| Crystal | Space group | Case | Functional | Density of states within about 0.2 eV of the Fermi level [states/eV per atom] | Mean Fermi velocity [10⁵ m/s] |
|---|---|---|---|---|---|
| rhombohedral intermetallic ZrIrNiSn | R3m, No. 160 | +1.2% axial strain in the [11-20] direction | vdW-DF-cx | 0.771 | 3.004 |